{"compound": "rhombohedral ordered Sn₀.₃Si₀.₇", "space_group": "R3m", "system": "+1.5% biaxial strain parallel to (0001)", "method": "DFT-LDA", "density of states within about 0.2 eV of the Fermi level [states/eV per atom]": 0.035, "energy relative to the unstrained cell [meV/atom]": 5.302, "mean in-plane stress, positive in tension [GPa]": 2.420}
{"compound": "monoclinic chromium manganese boride CrMnB₈", "space_group": "P2/m", "method": "GGA-PBE", "density of states within about 0.2 eV of the Fermi level [states/eV per atom]": 0.177, "spin polarisation near the Fermi level [%]": 32.10, "largest spin moment on one atom [μB]": 0.647}
{"compound": "rock-salt HfN", "space_group": "Fm-3m", "method": "GGA-PBEsol", "density of states within about 0.2 eV of the Fermi level [states/eV per atom]": 0.294, "mean Fermi velocity [10⁵ m/s]": 11.21}
{"compound": "Ga₂STe₂", "system": "nanosheet, fixed Sb₂STe₂ cell", "method": "PBE+D3(BJ)", "density of states within about 0.2 eV of the Fermi level [states/eV per atom]": 0.583}
{"compound": "hexagonal MoNb₂CN₂", "space_group": "P-6m2", "method": "TPSS", "density of states within about 0.2 eV of the Fermi level [states/eV per atom]": 0.310}
{"compound": "orthorhombic AuAg₂Sn intermetallic", "space_group": "Pmm2", "method": "GGA-PBEsol", "density of states within about 0.2 eV of the Fermi level [states/eV per atom]": 0.287}
{"compound": "titanium(IV) telluride", "system": "nanosheet", "method": "rSCAN", "density of states within about 0.2 eV of the Fermi level [states/eV per atom]": 0.381}
{"compound": "ZnPbBi2", "space_group": "P4/mmm", "method": "LAK", "density of states within about 0.2 eV of the Fermi level [states/eV per atom]": 0.467, "mean Fermi velocity [10⁵ m/s]": 10.21}
{"compound": "WMo2", "space_group": "Fmmm", "system": "-1% biaxial strain in the (100) plane", "method": "GGA-PBE", "density of states within about 0.2 eV of the Fermi level [states/eV per atom]": 0.547, "mean Fermi velocity [10⁵ m/s]": 7.605, "energy relative to the unstrained cell [meV/atom]": 5.673, "mean in-plane stress, positive in tension [GPa]": -5.415}
{"compound": "Ti3VSi4", "space_group": "Pmmm", "system": "+2.4% uniaxial strain along [100]", "method": "r²SCAN", "density of states within about 0.2 eV of the Fermi level [states/eV per atom]": 0.603}
{"compound": "trigonal ReWS₂Se₂", "space_group": "P3m1", "system": "at 6 gigapascals", "method": "SCAN", "density of states within about 0.2 eV of the Fermi level [states/eV per atom]": 0.382}
{"compound": "orthorhombic PtCuAsS₂", "space_group": "Cmc2₁", "system": "+2.4% strain applied along the [010] axis", "method": "r²SCAN", "remark": "doubtful", "density of states within about 0.2 eV of the Fermi level [states/eV per atom]": 0.077}
{"compound": "Co2CuAl2", "space_group": "R-3m", "method": "GGA-PBEsol", "density of states within about 0.2 eV of the Fermi level [states/eV per atom]": 1.126, "spin polarisation near the Fermi level [%]": -53.04, "largest spin moment on one atom [μB]": 1.098}
{"compound": "cubic ruthenium lead tantalum oxide RuPb₂TaO₆", "space_group": "Fm-3m", "system": "-3% biaxial strain parallel to (111)", "method": "GGA-PBE", "density of states within about 0.2 eV of the Fermi level [states/eV per atom]": 0.329, "spin polarisation near the Fermi level [%]": -80.06, "largest spin moment on one atom [μB]": 0.755, "energy relative to the unstrained cell [meV/atom]": 16.51, "mean in-plane stress, positive in tension [GPa]": -6.856}
{"compound": "monoclinic tantalum platinum telluride TaPtTe₄", "space_group": "P2/m", "method": "r2SCAN+D3(BJ)", "density of states within about 0.2 eV of the Fermi level [states/eV per atom]": 0.559}
{"compound": "monoclinic ordered Hf₀.₅Zr₀.₅VSi₂", "space_group": "Pm", "system": "fixed HfZrTi₂Si₄ cell", "method": "GGA-PBEsol", "density of states within about 0.2 eV of the Fermi level [states/eV per atom]": 0.667}
{"compound": "AgInOS", "space_group": "P3m1", "system": "at 1 GPa", "method": "GGA-PBEsol", "density of states within about 0.2 eV of the Fermi level [states/eV per atom]": 0.398, "mean Fermi velocity [10⁵ m/s]": 2.949}
{"compound": "Ni2GeSi", "space_group": "Pmn21", "system": "+2% uniaxial strain along [010]", "method": "MS2", "density of states within about 0.2 eV of the Fermi level [states/eV per atom]": 0.293}
{"compound": "orthorhombic ZrTaSiGe", "space_group": "Pmm2", "method": "revTPSS", "density of states within about 0.2 eV of the Fermi level [states/eV per atom]": 0.411}
{"compound": "Sc6GaTe2", "space_group": "P-62m", "method": "r²SCAN", "density of states within about 0.2 eV of the Fermi level [states/eV per atom]": 1.002}
{"compound": "Rh2Au2CSe", "space_group": "P4mm", "method": "vdW-DF-cx", "remark": "doubtful", "density of states within about 0.2 eV of the Fermi level [states/eV per atom]": 0.367}
{"compound": "Sn4SiC3", "space_group": "Pmm2", "system": "at 2 GPa", "method": "r2SCAN+rVV10", "density of states within about 0.2 eV of the Fermi level [states/eV per atom]": 0.317}
{"compound": "orthorhombic beryllium platinum selenide BePtSe₃", "space_group": "Cmcm", "system": "at 4 gigapascals", "method": "GGA-PBE", "density of states within about 0.2 eV of the Fermi level [states/eV per atom]": 0.243}
{"compound": "TaMoN", "space_group": "P4/nmm", "system": "+1.6% uniaxial strain along [100]", "method": "WC", "density of states within about 0.2 eV of the Fermi level [states/eV per atom]": 0.266}
{"compound": "orthorhombic niobium vanadium silicide NbVSi₂", "space_group": "Immm", "method": "vdW-DF-cx", "density of states within about 0.2 eV of the Fermi level [states/eV per atom]": 0.621, "mean Fermi velocity [10⁵ m/s]": 5.363}
{"compound": "orthorhombic PdNi₃ intermetallic", "space_group": "Pmmm", "method": "GGA-PBE", "density of states within about 0.2 eV of the Fermi level [states/eV per atom]": 1.690, "mean Fermi velocity [10⁵ m/s]": 2.138, "spin polarisation near the Fermi level [%]": -80.78, "largest spin moment on one atom [μB]": 0.731, "Drude plasma energy (mean over directions) [eV]": 6.074, "resistivity times mean free path, ρλ (mean over directions) [10⁻¹⁶ Ω m²]": 5.502}
{"compound": "orthorhombic Ni₂CuSn intermetallic", "space_group": "Ama2", "system": "+1.2% biaxial strain parallel to (001)", "method": "GGA-PBEsol", "density of states within about 0.2 eV of the Fermi level [states/eV per atom]": 0.592, "energy relative to the unstrained cell [meV/atom]": 3.044, "mean in-plane stress, positive in tension [GPa]": 3.110}
{"compound": "orthorhombic Cu₄Ag₂GaSn intermetallic", "space_group": "Amm2", "system": "-1% biaxial strain parallel to (010)", "method": "r2SCAN+rVV10", "density of states within about 0.2 eV of the Fermi level [states/eV per atom]": 0.254}
{"compound": "InAlO3", "space_group": "Pm-3m", "method": "WC", "density of states within about 0.2 eV of the Fermi level [states/eV per atom]": 0.264}
{"compound": "orthorhombic titanium molybdenum silicide TiMoSi₂", "space_group": "Pmm2", "method": "GGA-PBEsol", "density of states within about 0.2 eV of the Fermi level [states/eV per atom]": 0.462, "mean Fermi velocity [10⁵ m/s]": 5.138}
{"compound": "MnSnN2", "space_group": "P3m1", "method": "rev-vdW-DF2", "density of states within about 0.2 eV of the Fermi level [states/eV per atom]": 0.442, "spin polarisation near the Fermi level [%]": -15.39, "largest spin moment on one atom [μB]": 2.223}
{"compound": "hexagonal molybdenum ruthenium nitride MoRuN₂", "space_group": "P6₃/mmc", "method": "LAK", "density of states within about 0.2 eV of the Fermi level [states/eV per atom]": 0.860}